Simulation summary

PdNiAl3 (space group P3m1) by LDA → elastic constant C33 292.6 GPa, elastic constant C44 85.11 GPa
ordered In0.5Ga0.25Al0.25Sb (space group P-4m2, No. 115) by GGA-PBEsol → elastic constant C33 67.56 GPa, elastic constant C44 30.88 GPa, Poisson's ratio (Hill average) 0.281, Vickers hardness (empirical estimate) 3.611 GPa
MgBe$_{3}$ (space group No. 187) by GGA-PBEsol → elastic constant C33 211.9 GPa, elastic constant C44 94.09 GPa
lithium indium oxide (space group No. 166) by GGA-PBEsol → elastic constant C33 143.5 GPa, elastic constant C44 32.06 GPa, Poisson's ratio (Hill average) 0.300, longitudinal speed of sound in a polycrystal 5.298 km/s, transverse speed of sound in a polycrystal 2.831 km/s, elastic Debye temperature 424.8 K
PdAu2Cu5 (space group P4/mmm) by GGA-PBE → elastic constant C33 168.8 GPa, elastic constant C44 70.51 GPa, Poisson's ratio (Hill average) 0.352
Cs2ClBr (space group R-3m) by GGA-PBE → elastic constant C33 16.11 GPa, elastic constant C44 8.02 GPa
GeSi4C (space group P3m1) by GGA-PBEsol → elastic constant C33 248.2 GPa, elastic constant C44 54.36 GPa, Poisson's ratio (Hill average) 0.275, Vickers hardness (empirical estimate) 7.728 GPa, longitudinal speed of sound in a polycrystal 7.158 km/s, transverse speed of sound in a polycrystal 3.987 km/s
TiHfSe$_{4}$ (space group No. 164) by optB88-vdW → elastic constant C33 37.59 GPa, elastic constant C44 11.29 GPa, Poisson's ratio (Hill average) 0.231
Mg$_{2}$SiSe$_{6}$S (space group No. 146) by PBE+D3(BJ) → elastic constant C33 30.55 GPa, elastic constant C44 11.89 GPa, Poisson's ratio (Hill average) 0.236
MoTiS$_{4}$ (space group No. 187) by GFN1-xTB (tight binding) (remark: doubtful: it relaxed to a cell whose proportions differ from the given one's by over 8%) → elastic constant C33 81.64 GPa, elastic constant C44 3.42 GPa, Poisson's ratio (Hill average) 0.349
Al$_{4}$AsPS$_{3}$ (space group No. 187) by GGA-PBE → elastic constant C33 100.6 GPa, elastic constant C44 1.74 GPa, highest zone-centre vibration of the computed cell 389.6 cm⁻¹
K2O6BrCl (space group R3m) by LDA → elastic constant C33 29.58 GPa, elastic constant C44 20.44 GPa, highest zone-centre vibration of the computed cell 919.4 cm⁻¹, energy of mixing from KO3Br and KO3Cl in the R3m structure 11.52 meV/atom, Poisson's ratio (Hill average) 0.246, longitudinal speed of sound in a polycrystal 4.024 km/s
Mo$_{3}$CP$_{2}$ (space group No. 155) by GGA-PBEsol → elastic constant C33 523.3 GPa, elastic constant C44 185.4 GPa
WSiC$_{2}$ (space group No. 186) by GGA-PBEsol → elastic constant C33 481.2 GPa, elastic constant C44 55.26 GPa
CuSnPF (space group No. 123) by AM05 → elastic constant C33 302.6 GPa, elastic constant C44 20.93 GPa, Poisson's ratio (Hill average) 0.285
MoGeSi (space group No. 107) by r²SCAN → elastic constant C33 444.1 GPa, elastic constant C44 186.9 GPa